With MEAM (force field), we obtain for the intermetallic Mn3Fe2Co2(11-20) surface (R-3m, no. 166) (3.6 Å film) a surface energy per unit area of 1.91 J/m².
Calculations on the (11-20) surface of La3P2 (R-3m) (6.2 Å film) with r²SCAN yield a mean density of states in a window of roughly ±0.2 eV centred on E_F of 0.965 states/eV per atom.
Calculations on the (100) surface of Cs2PtHgBr6 (I4/mmm) (11.7 Å film) with PBEsol yield an E_vac − E_VBM of 5.55 eV.
With r2SCAN+rVV10, we obtain for a neutral Fe vacancy in Fe3Ir (R-3m) (32-atom cell) a mean density of states in a window of roughly ±0.4 eV centred on E_F of 0.530 states/eV per atom, a degree of spin polarisation around E_F of -28.44 %, a M_tot per cell of 72.98 μ_B and a maximum atom-resolved spin moment of 3.106 μ_B.
With MACE-MPA-0 (machine-learned potential), we obtain for GaAlP2Te4Se4 (P1, no. 1) an incompressibility of 18 GPa.
Calculations on a slab model of the (110) surface of intermetallic MgZr2Pt (about 12 Å thick, with Ca for the outermost Mg) with r²SCAN yield a mean density of states in a window of roughly ±0.2 eV centred on E_F of 0.719 states/eV per atom.
Calculations on intermetallic Pd2ZnIn (Fm-3m, no. 225) with LDA yield a cell volume per atom of 15.0 Å³ per atom.
With PBEsol, we obtain for FeCoPt4Ni3 (Cm) a net magnetic moment μ of 0.89 μB/atom.